DFT results

GGA-PBEsol run on Mn6Co5Pt (space group Immm), neutral vacant cobalt site (site 1 of 3), 24-atom cell finished: mean outward shift of the defect site's first shell of neighbours = -0.076 Å, largest shift of a host atom = 0.093 Å
r²SCAN run on Pd8Au (space group I4/mmm), neutral Au-on-Pd antisite (next to 2 Au and 10 Pd), 27-atom cell finished: mean outward shift of the defect site's first shell of neighbours = 0.012 Å, largest shift of a host atom = 0.017 Å
r²SCAN run on In6AlAs6Sb (space group R3m), neutral As-on-In antisite (site 3 of 6), 42-atom cell finished: mean outward shift of the defect site's first shell of neighbours = -0.010 Å, largest shift of a host atom = 0.088 Å
r²SCAN run on Sc2InN3 (space group Pmmm), neutral Sc vacancy (site 2 of 3), 48-atom cell finished: mean outward shift of the defect site's first shell of neighbours = 0.160 Å, largest shift of a host atom = 0.167 Å
HSE run on Y3Sc2GaN6 (space group Cm), neutral Sc-on-Y antisite (site 3 of 3), 36-atom cell finished: mean outward shift of the defect site's first shell of neighbours = -0.070 Å, largest shift of a host atom = 0.089 Å
r²SCAN run on Ga7AlP7As (space group Cm), neutral vacant phosphorus site (site 6 of 7), 32-atom cell finished: mean outward shift of the defect site's first shell of neighbours = -0.114 Å, largest shift of a host atom = 0.407 Å
r²SCAN run on Zr4NiSi4 (space group C2/m), neutral vacant silicon site (9-fold site), 27-atom cell finished: mean outward shift of the defect site's first shell of neighbours = -0.015 Å, largest shift of a host atom = 0.056 Å
r²SCAN run on Ag2CrGaF8 (space group Cmmm), neutral vacant silver site, 24-atom cell finished: mean outward shift of the defect site's first shell of neighbours = 0.026 Å, largest shift of a host atom = 0.209 Å
r²SCAN run on LaScGa2 (space group P4/mmm), neutral Sc vacancy, 32-atom cell finished: mean outward shift of the defect site's first shell of neighbours = -0.249 Å, largest shift of a host atom = 0.255 Å
r²SCAN run on In6GaP7 (space group Imm2), neutral vacant phosphorus site (site 1 of 4), 28-atom cell finished: mean outward shift of the defect site's first shell of neighbours = -0.259 Å, largest shift of a host atom = 0.415 Å
r²SCAN run on La4Te3S (space group R-3m), neutral Te vacancy (site 2 of 2), 32-atom cell finished: mean outward shift of the defect site's first shell of neighbours = -0.032 Å, largest shift of a host atom = 0.084 Å
r²SCAN run on CaPdGa2Ge (space group I4mm), neutral calcium on the palladium site, 25-atom cell finished: mean outward shift of the defect site's first shell of neighbours = 0.204 Å, largest shift of a host atom = 0.398 Å
GGA-PBEsol run on In3PAs2 (space group P-3m1), neutral P vacancy, 24-atom cell finished: mean outward shift of the defect site's first shell of neighbours = 0.119 Å, largest shift of a host atom = 0.119 Å
r²SCAN run on ScFeCo2C (space group P4/mmm), neutral vacant cobalt site, 30-atom cell (remark: doubtful) finished: mean outward shift of the defect site's first shell of neighbours = -0.130 Å, largest shift of a host atom = 0.278 Å
r²SCAN run on RuAgO3 (space group Pmmm), neutral vacant ruthenium site, 30-atom cell finished: mean outward shift of the defect site's first shell of neighbours = 0.331 Å, largest shift of a host atom = 0.613 Å
r²SCAN run on MgAg5Zn2 (space group I4/mcm), neutral zinc on the magnesium site, 32-atom cell finished: mean outward shift of the defect site's first shell of neighbours = -0.053 Å, largest shift of a host atom = 0.071 Å
r²SCAN run on Ti4VCrN6 (space group C2/m), neutral chromium on the titanium site (site 2 of 2), 24-atom cell (remark: doubtful) finished: mean outward shift of the defect site's first shell of neighbours = -0.021 Å, largest shift of a host atom = 0.075 Å
r²SCAN run on RhCo2Al4 (space group R-3m), neutral vacant cobalt site, 28-atom cell finished: mean outward shift of the defect site's first shell of neighbours = 0.050 Å, largest shift of a host atom = 0.187 Å
r²SCAN run on Rb2WClBr5 (space group I4mm), neutral vacant tungsten site, 36-atom cell finished: mean outward shift of the defect site's first shell of neighbours = 0.477 Å, largest shift of a host atom = 0.638 Å
rVV10 run on Mo2V2Se7Te (space group Cm), neutral vacant selenium site (site 6 of 7), 24-atom cell finished: mean outward shift of the defect site's first shell of neighbours = 0.323 Å, largest shift of a host atom = 0.578 Å
r²SCAN run on La4GeAsS2 (space group P2/m), neutral As-on-S antisite (site 1 of 2), 32-atom cell finished: mean outward shift of the defect site's first shell of neighbours = 0.006 Å, largest shift of a host atom = 0.025 Å
r²SCAN run on ZrRu2Sn (space group P4/mmm), neutral ruthenium on the tin site, 32-atom cell finished: mean outward shift of the defect site's first shell of neighbours = -0.017 Å, largest shift of a host atom = 0.095 Å
GGA-PBEsol run on FeCoSb4 (space group P2/m), neutral Fe-on-Co antisite, 24-atom cell finished: mean outward shift of the defect site's first shell of neighbours = -0.002 Å, largest shift of a host atom = 0.031 Å
r²SCAN run on CaNi2Ga (space group P6_3/mmc), neutral vacant nickel site, 32-atom cell finished: mean outward shift of the defect site's first shell of neighbours = -0.020 Å, largest shift of a host atom = 0.153 Å